DFT results

## monoclinic CoSn2I6 (C2/m)
SCAN+rVV10 results
magnetic moment: 0.33 μB/atom